Simulation summary

compound, system, theory, remark, result
"monoclinic (P21/c) ZrO2 with Sr on 6.25% of the cation sites and compensating vacancies on 3.12% of the O sites, with the dopants filling adjacent cation planes in turn, normal to the polar phase's b axis", "stress-free, Zr30Sr2O62 cell", r2SCAN+rVV10, not checked against measurements, energy relative to the polar orthorhombic Pca2_1 phase -7.9 meV per formula unit
gaseous AsO(OH)2⁺, "singlet, cation of: dihydroxooxoarsenic", ωB97X-D3(BJ), -, zero-point energy EZP 0.866 eV; lowest harmonic vibrational frequency 236 cm^-1; highest harmonic frequency 3713 cm^-1
gaseous TiCp(OH)3, name: (cyclopentadienyl)trihydroxotitanium, ωB97M-V without VV10//ωB97X-D3(BJ), not checked against measurements, mean static electronic polarizability volume α′ 14.8 Å³
gaseous C2HF5, name: pentafluoroethane, CCSD(T)//ωB97X-D3(BJ), not checked against measurements; the ion is at best metastable, adiabatic EA (large bond elongation in the anion) -0.94 eV; vertical electron detachment energy of the strongly stretched anion 2.36 eV